* wurtzite AlN (P6_3mc, no. 186), yttrium substituting for aluminum complexed with yttrium substituting for aluminum (Y_Al–Y_Al), charge -1, spin 1/2, about Cs symmetry, nucleus: N with 3 Al at 1.82 to 1.86 Å and 1 Y at 2.17 Å, 2.17 Å from the atom with the most spin, mean of 2 alike: r2SCAN on HSE06 geometries quadrupole coupling eQVzz/h of ¹⁴N -1.29 MHz, net spin on the atom (in its Voronoi cell) 0.035 electrons
* clean InAs(110), reaction Zn(CH3)2(g) → ZnCH3* + CH3* (dissociative adsorption; ZnCH3 goes to the As atom and CH3 to the In atom) at two bonded surface atoms (bare In and bare As), 1.57 nm² cell: HSE06-D3(BJ)//r2SCAN+rVV10 (remark: not checked against measurements) adsorption energy before reaction (negative if bound) -0.93 eV, reaction energy (from the separated reactants to the product) -1.28 eV
* SiF adsorbed on Si-terminated NbSi2(10-12) with 13.7 × 10¹⁴ atoms/cm² of predeposited Si, cell cross-section 1.53 nm^2: rev-vdW-DF2 (remark: this method missed its lab check on clean surfaces; the surface itself rearranges; the layer has a lower arrangement that the search missed) formation energy (against HF(g), SiH4(g) and H2(g)) -1.37 eV, change in adsorption energy from the clean surface (positive if weaker) 0.53 eV
* a single Zr adatom on Cu(110): transition-state theory on r2SCAN+rVV10 (remark: this method missed its lab check on barriers; the adatom is metastable, as it's lower once it enters or rearranges the surface) rate per path of hopping in the second easiest direction (25 °C) 5.4e-19 s⁻¹, rate per path of hopping in the second easiest direction (100 °C) 8.3e-13 s⁻¹, rate per path of hopping in the second easiest direction (250 °C) 9.4e-06 s⁻¹, rate per path of hopping in the second easiest direction (400 °C) 0.076 s⁻¹
* ZrCp(NMe2)3 adsorbed on bare GaN(10-10), molecular adsorbate, areal density 0.55 nm⁻²: r2SCAN+rVV10 (remark: partly dissociated, with a bond stretched by over 18%) net Bader charge on the adsorbate 0.16 e, vacuum level shift on adsorption -0.94 eV
* bare CoSi2(111) slab whose topmost trilayer is Si–Co–Si, surface Co atom (bonded to 7 Si, and to Ti of the adsorbate; 0.5 Å below the adsorbate-free surface's top heavy atom) beside intact adsorbed TiBr4, adsorbate coverage of 0.91 per nm²: PBEsol ΔSCF on r2SCAN+rVV10 geometries (remark: its lab check passed, but had no case like this; partly dissociated, with a bond stretched by over 18%; its calibration, in a metal, may not carry over; at best metastable, as a reacted form is lower) core-level Co 2p3/2 binding energy (from the Fermi level, calibrated to one measured line) 778.86 eV
* clean wurtzite ZnO(10-10), ordered monolayer of the phosphonic acid C12H11O3P (R-PO(OH)2 → RPO3H* + H*, R = biphenyl-4-yl, H* on a surface anion), Γ = 3.98 molecules nm⁻², 2/cell: optB88-vdW on rev-vdW-DF2 geometries (remark: not checked against measurements; protons moved, so the layer isn't quite the equation's product) reaction energy per molecule (from the uncoated surface and the gas, negative if favourable) -3.97 eV
* ZB ZnS(110) at a coverage of 1 H2S per top-layer Zn (2/3 as H2S*, 1/3 as SH* + H*), those unreacted S-H bonds that were held in place (4 per cell) around the step S-H* + HfCl4 → S-HfCl3* + HCl, supercell cross-section 1.2 nm²: finite-field PBEsol (remark: not checked against measurements; each bond is taken as a local mode) summed infrared intensity of their stretches (before the step, field normal to the surface) 32 km/mol